{"formula": "cubic Sc2O3", "sg": "Ia-3", "case": "In on Sc's site, on the 8a site with 6 O neighbours at a mean 2.12 Å, with the pure elements as reservoirs", "xc": "rev-vdW-DF2 with HSE06 band edges", "remark": "not checked against measurements", "defect formation energy at mid-gap [eV]": 5.38, "most stable charge state with the Fermi level at midgap [e]": 0.00}